Simulation summary

Q: What does PET-MAD-S 1.6 (machine-learned potential) give for In<sub>5</sub>AlN<sub>6</sub> (space group P3m1)?
A: The lowest zone-center optical phonon frequency (negative if imaginary) is 50.18 cm-1.

Q: What does r2SCAN give for Sr<sub>4</sub>GeSe<sub>5</sub> (space group I4) (remark: without LO-TO splitting)?
A: The top zone-centre optical mode is 193 cm-1.

Task: estimate the r2SCAN+D3(BJ) result for WSeCl<sub>4</sub> (space group P-1).
Answer: lowest zone-center optical phonon frequency (negative if imaginary) 38.93 cm-1

Q: What does r2SCAN give for MnBeZn<sub>2</sub>O<sub>4</sub> (space group I-42m)?
A: The CBM effective mass is 0.27 m_e.